| crystal | space group | case | theory | remark | result |
|---|---|---|---|---|---|
| hexagonal La$_2$O$_3$(0001) surface with a hydroxyl density of 10.0 OH/nm² | - | reaction BuSH → SBu* + H* (by S-H scission; BuSH = butanethiol), surface cell area 1.20 nm², p = 10 Pa | transition-state theory on optB88-vdW//r2SCAN+rVV10 | r2SCAN+rVV10 missed its lab check on sticking probabilities; includes a rearrangement of the surface; no saddle was found; the product can fall back, so it assumes a further step that takes 1 s; the slab has a lower form; the surface has many forms, and lower ones may exist; with estimated vibrations | log10 of the net rate per site in s⁻¹, ignoring competing reactions (150 °C) 0.2; log10 of the net rate per site in s⁻¹, ignoring competing reactions (250 °C) -2.4; log10 of the net rate per site in s⁻¹, ignoring competing reactions (350 °C) -4.1; log10 of the net rate per site in s⁻¹, ignoring competing reactions (450 °C) -5.4 |
| amorphous In-Ga-Zn-O (In:Ga:Zn = 3:2:1) | - | Zn atom (bonded to 4 O at 1.94 to 2.20 Å), undefected host, quenched structure no. 2 | r2SCAN with semicore states | such values missed their lab check; a learned potential made the glass | quadrupole coupling C_Q of ⁶⁷Zn 25.5 MHz |
| Si(100) (2×1) reconstructed surface with every dimer atom capped by one Cl | - | reaction Cl* + SiH4 → H* + SiH3Cl, surface cell area 1.18 nm², p = 10 Pa | transition-state theory on r2SCAN+rVV10 | this method missed its lab check on sticking probabilities | log10 of the net rate per site in s⁻¹, ignoring competing reactions (150 °C) -16.1; log10 of the net rate per site in s⁻¹, ignoring competing reactions (250 °C) -12.7; log10 of the net rate per site in s⁻¹, ignoring competing reactions (350 °C) -10.4; log10 of the net rate per site in s⁻¹, ignoring competing reactions (450 °C) -8.7 |
| hydroxylated wurtzite ZnO(0001), with 5.6 bridging OH per nm² | - | reacted HBr (split into Br (on Zn) and H (on O)), coverage 0.92 per nm² | r2SCAN on r2SCAN+rVV10 geometries | the slab has an unscreened polarization field; other products may be lower | shift of the vacuum level by the adsorbate (relative to the adsorbate-free surface) 0.82 eV |
| alpha-quartz silica | #154 | vacancy-C pair (V$_\text{O}$–C$_\text{Si}$), charge +1, spin 1/2, about C1 symmetry, nucleus: O with 1 C at 1.28 Å and 1 Si at 1.71 Å, 3.62 Å from the atom with the most spin | HSE06 | this charge is never the stable one | isotropic ¹⁷O hyperfine coupling a -5.72 MHz; axial ¹⁷O hyperfine coupling b (A∥ = a + 2b) -1.14 MHz; quadrupole coupling eQVzz/h of ¹⁷O -9.12 MHz; field-gradient asymmetry η 0.55; net spin on the atom (in its Voronoi cell) 0.015 electrons; net s spin on the atom (in its PAW sphere) 0.001 electrons |
| a-InGaZnO$_4$ with OH coverage of 6.9 nm⁻² | - | surface Ga atom (bonded to 3 O, and to Cl of the adsorbate; 1.1 Å below the adsorbate-free surface's top heavy atom) beside reacted MoO2Cl2 (split into ClMoO2 (on O) and Cl (on Ga)), coverage 0.86 × 10¹⁴ cm⁻² | r2SCAN ΔSCF on r2SCAN+rVV10 geometries | its lab check passed, but had no case like this; one small patch, and a learned potential made the glass; the surface is metastable, as it has a lower form; its calibration, in a metal, may not carry over; other products may be lower | core-level Ga 2p3/2 binding energy (from the vacuum level of the adsorbate-free surface, calibrated to one measured line) 1122.53 eV |
| anti-rutile dititanium nitride | - | monocrystalline with (111) top facet, current flow along [10-1], zero surface specularity | r2SCAN + a Boltzmann size-effect model | not checked against measurements; its bulk resistivity comes from a calculation that missed its lab check | thin-film resistivity at 295 K (5 nm thick) 51.0 μΩ cm; thin-film resistivity at 295 K (10 nm thick) 40.6 μΩ cm; thin-film resistivity at 295 K (20 nm thick) 35.3 μΩ cm |
| polar orthorhombic (Pca21) ZrO2 with Ta on 12.5% of the cation sites and compensating vacancies on 3.12% of the cation sites | - | stress-free, one quasi-random Zr27Ta4O64 cell | LDA | not checked against measurements | Hill bulk modulus 208 GPa; Hill shear modulus 102 GPa |
| wurtzite Al0.67Sc0.33N with Zn on 8.33% of the cation sites and O on 8.33% of the anion sites | - | stress-free, one quasi-random Al28Sc16Zn4N44O4 cell | PBEsol | not checked against measurements | lattice constant a 3.291 Å; lattice constant c 4.919 Å |
| a shorted capacitor of wurtzite Al0.75Sc0.25N (0001) between Zr-ended ZrB2(0001) electrodes | - | 8 cation planes thick, ordered alloy with zigzag chains of the rarer cation, AlB2-type ZrB2 strained to fit the film, abrupt single-domain model | r2SCAN+rVV10 | the same calculation in HSE06 missed its lab check; carriers spilled into the film in r2SCAN+rVV10, so barriers and fields reflect a pinned band edge, not the interface | electron barrier (interface that the polarization points away from) 0.00 eV; electron barrier (interface that the polarization points toward) 1.98 eV; hole barrier (interface that the polarization points away from) 4.28 eV; hole barrier (interface that the polarization points toward) 2.29 eV |
| gas-phase dissociative ionization e⁻ + TiCp(OMe)3 → Ti(OMe)3 + Cp⁺ + 2 e⁻ | - | - | PBE0-D3(BJ)//ωB97X-D3(BJ) | not checked against measurements | thermochemical threshold energy at 0 K 11.13 eV |
| N_O defect in a-In-Ga-Zn-O with a cation ratio of In:Ga:Zn = 2:1:3 | - | at an O position whose bonds measured 1.94 and 1.97 Å to Zn and 2.12 and 2.27 Å to In before the defect was created | HISS | a learned potential made the glass; not checked against measurements, and a related check on crystals missed; one site in one model | transition level below conduction band (+1/-1) 1.18 eV; transition level above valence band (+1/-1) 1.97 eV |